| Formula | Symmetry | System | Functional | Remark | Result |
|---|---|---|---|---|---|
| Pd2InSb(001) | #14 | t_film = 15.4 Å | HSE06 | - | DOS near E_F (about ±0.2 eV) 0.282 states/eV per atom |
| BeCd2HgTe4 | #121 | - | r2SCAN | - | bulk modulus K 44 GPa |
| Cd2Ge2PAs3 | #5 | arsenic-site silicon (site 1 of 2), sublattice concentration 1/12 | SOGGA11-X | doubtful | calculated largest gap near E_F 1.597 eV; calculated ε(lowest unoccupied) − ε(highest occupied) 1.597 eV |
| MoCoNi(11-20) | #156 | t_film = 6.5 Å | PBEsol | - | net spin moment 0.3 μ_B/atom |